{"compound": "trigonal ordered Cd₀.₅Zn₀.₅Se₀.₅Te₀.₅", "space_group": "P3m1, #156", "method": "HSE06", "calculated direct band gap [eV]": 1.088}
{"compound": "ScAlN2", "space_group": "Pmc21", "system": "+1.5% uniaxial strain along [010]", "method": "PBEsol", "remark": "without LO-TO splitting", "highest phonon wavenumber at q = 0 (without LO–TO splitting) [1/cm]": 743}
{"compound": "hexagonal CGeSn₂", "space_group": "P6₃mc, #186", "system": "biaxially strained by -2.4% in the (101̄0) plane", "method": "HSE06", "volume [A^3/atom]": 21.2}
{"compound": "1T-Se₂Ta", "method": "PBEsol", "calculated energy gap [eV]": 0.00, "measured": "Se2Ta (2H, P63/mmc): band gap = 0 eV (a metal, no gap)"}
{"compound": "ScInO2", "space_group": "P63/mmc", "method": "PBEsol", "calculated energy gap [eV]": 0.31}
{"compound": "trigonal ordered In₀.₂₅Ga₀.₆₂₅Al₀.₁₂₅As", "space_group": "P3m1, #156", "system": "constrained to the In₂Ga₅AlP₈ lattice", "method": "r2SCAN", "average nearest-neighbor distance [Å]": 2.397, "⟨d⟩ from the As site to its 4 NNs [Å]": 2.415}
{"compound": "orthorhombic NbS", "space_group": "Pnma, #62", "system": "constrained to the VS lattice", "method": "PBEsol", "electronic DOS in a window of about ±0.4 eV centered on the Fermi energy [states/eV per atom]": 0.480}
{"compound": "triclinic MgSSc₂SeTe₂", "space_group": "P1, #1", "method": "PBEsol", "lowest zone-centre optic mode frequency (negative when imaginary) [1/cm]": 43.71, "average high-frequency dielectric constant": 6.347, "n∞ (orientational average)": 2.519}
{"compound": "rhombohedral CaCdRuZn₃", "space_group": "R3m, #160", "method": "r²SCAN+D3(BJ)", "electronic DOS in a window of about ±0.4 eV centered on the Fermi energy [states/eV per atom]": 0.347}
{"compound": "hexagonal C₃Ca₃Se", "space_group": "P6̄m2, #187", "method": "r2SCAN", "volume [A^3/atom]": 19.0}
{"compound": "delafossite AgInO2", "space_group": "R-3m", "system": "+2.4% uniaxial strain along [1-100]", "method": "HSE06", "calculated energy gap [eV]": 1.59, "measured": "unstrained AgInO2 (α, delafossite, R-3m): band gap = 1.9 eV"}
{"compound": "orthorhombic ordered Si₀.₅Ge₀.₂₅Sn₀.₂₅", "space_group": "Fmm2, #42", "system": "2 GPa", "method": "r2SCAN", "cell parameter a [Å]": 4.018, "b-axis lattice constant [Å]": 9.595, "length of lattice vector c [Å]": 10.25, "volumetric mass density [g/cm^3]": 4.162, "average nearest-neighbor distance [Å]": 2.425, "shortest Sn nearest-neighbour distance [Å]": 2.567}